First-principles data

| crystal | space group | case | method | remark | smallest-magnitude principal value of the ⁷³Ge hyperfine tensor [MHz] | ⁷³Ge hyperfine principal value A2 (ordered by magnitude) [MHz] | largest-magnitude principal value of the ⁷³Ge hyperfine tensor [MHz] |
|---|---|---|---|---|---|---|---|
| diamond-cubic Ge | Fd-3m | interstitial Fe, at the measured lattice, charge +1, spin 3/2, about C3v symmetry, nucleus: Ge with 4 Ge at 2.44 to 2.45 Å, 4.73 Å from the atom with the most spin, mean of 3 alike | HSE | the isotropic part lacks core polarization | -1.08 | -1.10 | -1.35 |